First-principles data

gas-phase reaction ZnMe(OEt) → ZnHMe + MeCHO | transition-state theory on PBE0-D3(BJ) (remark: not checked against measurements) | log10 of the high-pressure rate constant in s⁻¹ (200 °C): -2.5 | log10 of the high-pressure rate constant in s⁻¹ (300 °C): 0.3 | log10 of the high-pressure rate constant in s⁻¹ (400 °C): 2.3
In-Zn-O in the amorphous phase (In:Zn at. ratio 1:1), Zn atom (bonded to 4 O at 1.87 to 2.05 Å), pristine, quenched model 1 | r2SCAN (remark: such values missed their lab check; a learned potential made the glass) | quadrupole coupling C_Q of ⁶⁷Zn: -21.1 MHz | field-gradient asymmetry η: 0.55
gaseous SbMe2(NEtMe) | PBE0-D3(BJ) | shortest Sb-C distance (centre to ligand): 2.150 Å | longest Sb-C distance (centre to ligand): 2.161 Å | Sb-N distance (centre to ligand): 2.038 Å | intrinsic atomic orbital charge on the central Sb: 0.87 e | Bader charge on the central Sb: 1.27 e
TiSi2 in Fddd, interstitial O atom (O_i), another low-energy configuration, O with 2 neighboring Si, 1.26 Å from the closest Si site of the perfect crystal | r2SCAN (remark: rough, from a coarse k-mesh) | relaxation volume: 8.5 Å³